DFT results

When the hydrogen impurity in the Σ = 5 (001) twist grain boundary of bcc molybdenum (interstitial solute, areal density 1.01 nm⁻²) is calculated with r2SCAN + Landauer transport (remark: this method missed its lab check on pure metals' clean boundaries; may not be converged), the solute-induced increase in specific grain boundary resistance is 0.030 fΩ m², the area-specific resistance is 1.15 fΩ m², the mean electron reflectivity is 58.7 % and the G/A (Landauer) is 0.5112 ×10¹⁵ S/m².
When Ni at the Σ11 (113)[11̄0] STGB in fcc Rh (Rh-site substitution, solute areal density 1.19 nm⁻²) is calculated with r2SCAN + Landauer transport (remark: this method missed its lab check on pure metals' clean boundaries; what a magnetic solute adds depends strongly on the functional; the functionals differ on the solute's moment; may not be converged), the solute-induced increase in specific grain boundary resistance is 0.022 fΩ m², the area-specific resistance is 0.216 fΩ m², the mean electron reflectivity is 33.8 % and the G/A (Landauer) is 1.564 ×10¹⁵ S/m².
We ran HSE06 ΔSCF on r2SCAN+rVV10 geometries on an O atom (in H3OSi; bonded to H and Si; accepting an H bond from O, donating an H bond to O) of the adsorbed product of the step O-SiH2I* + H2O → O-SiH2(OH)* + HI (earlier: SiH2I2 binds at O-H and loses I as HI) on SiO₂(101) (α-cristobalite, single SiOH: 4.9 nm⁻²) (surface concentration Γ = 0.61 nm⁻²) (remark: not checked against measurements; the product may have lower forms) and found that its oxygen 1s core-electron binding energy shift (ΔCEBE) from O bonded to 2 H in gaseous H₂O is -1.51 eV.
When SiH₂I₂ on clean Co(0001) (undissociated, 1.19 molecules/nm²) is calculated with rev-vdW-DF2 (remark: the same calculation in r2SCAN+rVV10 missed its lab check; at best metastable, as a reacted form is lower in r2SCAN+rVV10), the E_ads (negative for stable adsorption) is -1.09 eV.
We ran transition-state theory on PBE0-D3(BJ) on the gas-phase reaction SnF4 + H2O → SnF3(OH) + HF (remark: not checked against measurements; the saddle lies below the separated products; the reactants first form a complex; the barrier from the reactants' complex may be much higher) and found that its base-10 logarithm of the per-molecule reaction rate in s⁻¹ at 200 °C and p(co-reactant) = 100 Pa is 3.7, its base-10 logarithm of the per-molecule reaction rate in s⁻¹ at 300 °C and p(co-reactant) = 100 Pa is 3.6 and its base-10 logarithm of the per-molecule reaction rate in s⁻¹ at 400 °C and p(co-reactant) = 100 Pa is 3.6.
We ran r2SCAN on a free-standing 1.16 nm thick (100) film of Ir (iridium) [Fm3̄m] (6 layers of atoms, upper face decorated with ordered oxygen adatoms at an areal density of 6.7 nm⁻²) (remark: not checked against measurements) and found that its adsorption energy per O atom relative to ½ O₂ (negative = bound, no ZPE) is -1.95 eV.
We ran TASK on r2SCAN+rVV10 geometries on a shorted capacitor of polar (Pca21) Hf0.5Zr0.5O2 (111) between Ru(0001) electrodes (6 cation planes thick, ordered alloy, hcp Ru strained to fit the film, abrupt single-domain model, polarization counted from cubic fluorite, with Al in place of all the outermost cations and 1/2 O removed for each outermost cation at its top interface, polarized toward the top interface) (remark: the same calculation in HSE06 missed its lab check) and found that its φBn at the interface where P points from the electrode into the film is 2.16 eV, its φBn at the interface where P points from the film into the electrode is 2.16 eV, its EF − EV at the interface that the polarisation points away from is 3.19 eV and its EF − EV at the interface that the polarisation points towards is 3.19 eV.
When the gas-phase reaction Ga(SiCl3)Cl2 → GaCl2 + SiCl3 is calculated with r2SCAN-D4//PBE0-D3(BJ) (remark: not checked against measurements), the bond dissociation enthalpy (BDE) at 298 K is 254.4 kJ/mol.
When the removal of one surface atom as Pd(g) on initially bare Pd(110), after adsorbing 14.0 Cl per nm² (0.86 nm² cell) is calculated with rev-vdW-DF2//r2SCAN+rVV10 (remark: not checked against measurements; a rebuilt layer, which a real surface needn't reach; an upper bound; its electronic state is in doubt; r2SCAN+rVV10's magnetism here may be an artefact), the removal energy at the easiest site found, with any ligands taken from the surface is 4.49 eV.
We ran RPBE//rev-vdW-DF2 on the reaction Rh(C2H5)F2* → Rh(C2H5)F* + F* on Al/Rh-terminated RhAl(110) (remark: this method puts whole depositions too far uphill) and found that its ΔrE for separately adsorbed species is -0.04 eV.
We ran HSE06 on SrNiIn₄ [Cmcm] (at the r2SCAN equilibrium geometry, lattice constants ordered a < c < b) and found that its Sharvin conductance per unit area through the (111) plane is 0.519 ×10¹⁵ S/m².
We ran r2SCAN-D4/SMD//B3LYP-D4 on the reaction of SiH₃-Br with aqueous H₃O⁺ that breaks the Si-Br bond by acid hydrolysis (plus 3 explicit H2O, etchant conc. 1 M, proceeding associatively) (remark: this method missed its lab check; probably too high, as the hydronium must stay beside the bond) and found that its Gibbs energy change ΔG for forming the prereaction complex from the separated reactants at 25 °C is 32.9 kJ/mol, its free energy of the adduct intermediate relative to the isolated reactants at 25 °C is 42.8 kJ/mol, its ΔG_TS2 (Si-Br breaking + H transfer, T = 25 °C, relative to the free reactants) is 45.7 kJ/mol and its Gibbs free energy change from the separated reactants to the product complex at 25 °C is 28.0 kJ/mol.
We ran rev-vdW-DF2 on gaseous B3N3H12 (SMILES [BH2-]1[NH2+][BH2-][NH2+][BH2-][NH2+]1) (from the crystal with space group Pbcm, 4 formula units per primitive cell) and found that its total dipole moment is 3.70 D, its minimum harmonic wave number is 164 1/cm and its B-N bond length (avg.) is 1.592 angstrom.
We ran r2SCAN on polar orthorhombic (Pca21) HfO₂ with Lu on 3.12% of the cation sites and Ta on 3.12% of the cation sites (zero external stress, one Hf₃₀LuTaO₆₄ SQS supercell, one domain, index 1 for the long axis and 3 for the polar axis, pointing along P relative to fluorite) (remark: not checked against measurements) and found that its e33 is -1.28 C m⁻², its e31 is -1.92 C m⁻², its e32 is -1.46 C m⁻², its e15 is -0.30 C m⁻² and its e24 is 0.64 C m⁻².
When gaseous TiCl(OH)⁻ (doublet, anion of: chloro(hydroxo)titanium) is calculated with ωB97M-V//ωB97X-D3(BJ), the electronic spin-state splitting E_quartet − E_doublet is 0.38 eV.
We ran optB86b-vdW on r2SCAN geometries on V_Ti migration in TiSi₂ (titanium disilicide) [Fddd] (host-atom diffusion, axes chosen so that c > b > a) (remark: not checked against measurements; an upper bound; activation energies built on it missed their lab check) and found that its migration barrier Em (∥ [011]) is 3.69 eV and its upper bound on the barrier to 3D long-range migration, Em is 4.50 eV.
We ran r2SCAN on polar orthorhombic ZrO₂ whose cation sites are 12.5% Gd and 6.25% Si, with 3.12% of the O sites vacant to compensate (0 GPa, Zr₂₆Gd₄Si₂O₆₂ quasirandom supercell, single configuration) (remark: not checked against measurements; the polar phase is strongly distorted) and found that its Hill bulk modulus, BH is 180 GPa and its arithmetic mean of the Voigt and Reuss shear moduli is 78 GPa.
We ran HSE06 on r2SCAN geometries on an O atom (bonded to 1 Ga and 2 Zn; 2.77 Å from the defect) at interstitial H (charge -1; as H on metal; nearest metals Zn at 1.7 Å, Zn at 1.7 Å, Zn at 2.7 Å, In at 2.9 Å and Zn at 3.0 Å) in amorphous In-Ga-Zn oxide (In:Ga:Zn = 1:1:2) (remark: such values missed their lab check; a learned potential made the glass; usually not the lowest form at this charge) and found that its oxygen-17 quadrupolar coupling C_Q is 4.63 MHz.
When Co in an interstitial position in baddeleyite-type hafnium dioxide (M_tot = 0 μ_B at q = -1, M_tot = 1 μ_B at q = -2) is calculated with DD-r2SCAN (remark: one charge is never the lowest (negative U); the host also self-traps holes; such values missed their lab check), the vertical PL energy, valence band hole captured by the defect at q = -2 is 3.98 eV.
We ran ωB97M(2)//PBE0-D3(BJ) on the gas-phase reaction ZnCl2(OH2) → ZnCl2 + H2O (remark: not checked against measurements) and found that its bond dissociation enthalpy (BDE) at 298 K is 54.3 kJ/mol.
We ran LAK with a full core hole on r2SCAN geometries on an O atom (neighbours Ga at 1.86 Å (which has 4 O), In at 2.09 Å (5 O), In at 2.17 Å (6 O), In at 2.60 Å (6 O)) in a-In–Ga–Zn–O with cation ratio In:Ga:Zn = 3:1:1 (non-defective cell, melt-quench realization 3, spectrum broadened by 1 eV, photon energies calibrated using the experimental ZnO peak) (remark: not checked against measurements; a learned potential made the glass) and found that its σ_peak (O K-edge absorption, 1st of 4 peaks) is 0.79 Mb, its σ_abs at O K-edge peak 2 of 4 is 0.95 Mb, its O K-edge XAS peak height (absolute cross section, 3rd of 4 peaks) is 0.56 Mb and its oxygen K-edge X-ray absorption cross section at peak 4 of 4 is 0.33 Mb.
When gaseous MoCpMe2 (name: (cyclopentadienyl)dimethylmolybdenum) is calculated with ωB97X-D3(BJ) (remark: a ground state's spin is unsure), the Hirshfeld partial charge on molybdenum is 0.56 e, the Cp ligand charge (Hirshfeld) is -0.05 e, the Hirshfeld charge on each CH3 ligand is -0.25 e, the Hirshfeld spin density on Mo is 2.58, the Hirshfeld spin population on the Cp ligand is 0.22 and the spin population (Hirshfeld) of each Me ligand is 0.1.
We ran r2SCAN molecular dynamics on a recoiling Mg atom in MgO [Fm-3m] (bonded to 6 O, 184-atom cell at 0 K, kicked along [0.39 -0.47 -1], 32° from pointing at a bonded neighbour, on a line that passes 1.1 Å from the O atom 1.8 Å ahead) and found that its peak kinetic energy of the most energetic secondary recoil for a primary recoil of 35.7 eV is 8.1 eV, its peak kinetic energy of the most energetic secondary recoil for a primary recoil of 42.8 eV is 11.7 eV, its peak kinetic energy of the most energetic secondary recoil for a primary recoil of 51.4 eV is 15.7 eV, its peak kinetic energy of the most energetic secondary recoil for a primary recoil of 56.3 eV is 17.5 eV and its peak kinetic energy of the most energetic secondary recoil for a primary recoil of 61.6 eV is 19.1 eV.
We ran B2GP-PLYP-D3(BJ)//ωB97X-D3(BJ) on gaseous LaO (name: lanthanum monoxide) (remark: not checked against measurements) and found that its vertical IP is 5.38 eV, its ionization energy (adiabatic) is 5.29 eV and its EA_vert is 0.95 eV.